Calculated properties

crystal, space group, case, theory, remark, result
a (001) superlattice of rock-salt MgO and BeO, -, "2 and 1 cation planes in turn, stress-free, space group Cm, pseudocubic axes a ≤ b", PBEsol on r²SCAN+rVV10 geometries, this method missed its lab check; the rock-salt cell is probably only metastable; functionals give different forms of the rock-salt cell, electronic dielectric constant along a 3.15; bb component of the electronic dielectric tensor 3.15; ε∞ along c 3.19
aqueous-phase scission of the silicon–oxygen bond in SiF3-OSiH3 (a molecular model for SiO2) by HF, -, "4 extra explicit H2O, [etchant] = 1 M, associative pathway", r²SCAN-D4/SMD//B3LYP-D4, this method missed its lab check, "Δ‡G at 25 °C (greatest increase from the reactants or any preceding local minimum) 25.5 kJ/mol; log₁₀(k_TST/s⁻¹) per bond (25 °C, [etchant] = 1 M) 8.3"
HZO, Pc, "complex of a vacant O site and a substitutional Al impurity at the Zr site, polar orthorhombic phase, Hf and Zr in alternate (001) planes, charge 0, spin 1/2, on the O site with 2 Hf and 2 Zr at a mean 2.19 Å, about C1 symmetry, nucleus: O with 2 Hf at 2.11 to 2.19 Å and 2 Zr at 2.19 to 2.36 Å, 4.11 Å from the atom with the most spin", r²SCAN on HSE06 geometries, in a test radical the isotropic part was over 25% off the all-electron value, isotropic part of the ¹⁷O hyperfine tensor -10.2 MHz; ¹⁷O anisotropic HFCC A_aniso (A∥ = A_iso + 2A_aniso) -3.18 MHz
gaseous AlCl2(NC4H8), -, name: dichloro(pyrrolidino)aluminium, binary-encounter-Bethe (BEB) theory on Hartree-Fock orbitals with an ωB97M-V threshold, this method missed its lab check, peak electron-impact TICS 20.2 Å²
gas-phase dissociative electron attachment e⁻ + Ti(OMe)4(OMe2) → Ti(OMe)3(OMe2) + OCH3⁻, -, -, ωB97M-V//ωB97X-D3(BJ), not checked against measurements, thermochemical threshold at 0 K 2.29 eV
a-In-Zn-O (cation ratio In:Zn = 1:2), -, "In atom (bonded to 6 O; to 5 O without the defect; 3.63 Å from the defect) at an O vacancy (charge +2; the missing O was bonded to 5 Zn; nearest metals Zn at 2.0 Å, Zn at 2.1 Å, Zn at 2.1 Å, Zn at 2.5 Å and Zn at 2.5 Å)", HSE06 on r²SCAN geometries, "such values missed their lab check, which had only other elements; a learned potential made the glass; includes a lasting rearrangement of the glass", C_Q(¹¹⁵In) -108 MHz
Ta(110) (clean surface), -, "surface Ta atom (bonded to 10 Ta, and to O of the adsorbate; 0.1 Å above the adsorbate-free surface's top heavy atom; one of 2 alike) beside the adsorbed product of the step OMe* → H2C=O* + H* (earlier: OMe is adsorbed alone), areal coverage of 0.81 per square nanometer", RPBE ΔSCF on r²SCAN+rVV10 geometries, the product may have lower forms, "Ta 4f7/2 binding energy (referenced to the Fermi level, calibrated to one measured line) 22.25 eV; Ta 4f7/2 core-level shift with respect to the substrate line 0.68 eV"
"AlN (wurtzite), Li content 4.17% and Hf content 8.33% of cation sites", -, "zero pressure, single Al42Hf4Li2N48 SQS realization, uniform (no nucleation or domain walls) switching through the layered hexagonal structure", HSE06 on r²SCAN+rVV10 geometries, not checked against measurements, polarisation switching barrier 157.7 meV per formula unit